First-principles data

Crystal	Space group	Theory	Calculated smallest direct gap from G0W0 with spin-orbit coupling [eV]	Calculated direct QP gap minus fundamental QP gap (G_0W_0, SOC included) [eV]
rhombohedral Ca2SbI	No. 166	G₀W₀@r2SCAN (with r2SCAN's spin-orbit coupling added)	2.37	0.19
rhombohedral TiMg2GeO6	No. 146	G₀W₀@r2SCAN (with r2SCAN's spin-orbit coupling added)	5.91	0.06
monoclinic zinc orthoborate	-	G₀W₀@r2SCAN (with r2SCAN's spin-orbit coupling added)	6.04	0.28
tetragonal BiRbF4	No. 123	G₀W₀@r2SCAN (with r2SCAN's spin-orbit coupling added)	7.28	1.52
monoclinic BiSbO3	No. 14	G₀W₀@r2SCAN (with r2SCAN's spin-orbit coupling added)	3.38	0.00
monoclinic InCsSbBr7	No. 8	G₀W₀@r2SCAN (with r2SCAN's spin-orbit coupling added)	4.59	0.36
orthorhombic BiLi5Se4	No. 71	G₀W₀@r2SCAN (with r2SCAN's spin-orbit coupling added)	2.32	0.32
beta-boron oxide	-	G₀W₀@r2SCAN (without spin-orbit coupling, for such light atoms)	12.36	0.27
NaLiZnBr4	I-4	G₀W₀@r2SCAN (with r2SCAN's spin-orbit coupling added)	6.29	0.00
adamite (Zn2AsO5H)	-	G₀W₀@r2SCAN (with r2SCAN's spin-orbit coupling added)	5.30	0.17
triclinic NbTa2N3S3	No. 2	G₀W₀@r2SCAN (with r2SCAN's spin-orbit coupling added)	1.50	0.00
cubic NaCs2AsF6	No. 225	G₀W₀@r2SCAN (with r2SCAN's spin-orbit coupling added)	7.92	0.17
B2 thallium chloride	-	G₀W₀@r2SCAN (with r2SCAN's spin-orbit coupling added)	3.45	0.29
tetragonal HfBa2S4	No. 139	G₀W₀@r2SCAN (with r2SCAN's spin-orbit coupling added)	2.21	0.16
Rb2S2	Immm	G₀W₀@r2SCAN (with r2SCAN's spin-orbit coupling added)	4.41	0.23
InBO3	Pnnm	G₀W₀@r2SCAN (with r2SCAN's spin-orbit coupling added)	5.53	0.05
CaGa2SbH2	P1	G₀W₀@r2SCAN (with r2SCAN's spin-orbit coupling added)	1.41	0.29
orthorhombic BeHI	No. 36	G₀W₀@r2SCAN (with r2SCAN's spin-orbit coupling added)	6.14	0.15
rock-salt calcium telluride	-	G₀W₀@r2SCAN (with r2SCAN's spin-orbit coupling added)	4.14	1.23
Na2GeO3	Cmc21	G₀W₀@r2SCAN (with r2SCAN's spin-orbit coupling added)	6.58	0.25
rhombohedral Li6BAs3	No. 167	G₀W₀@r2SCAN (with r2SCAN's spin-orbit coupling added)	1.70	0.17
Pb2WO5	C2/m	G₀W₀@r2SCAN (with r2SCAN's spin-orbit coupling added)	4.82	0.22
monoclinic ordered KSn0.5Ge0.5H3	No. 6	G₀W₀@r2SCAN (with r2SCAN's spin-orbit coupling added)	3.89	0.11
tetragonal SnCsBrCl2	No. 127	G₀W₀@r2SCAN (with r2SCAN's spin-orbit coupling added)	1.74	0.00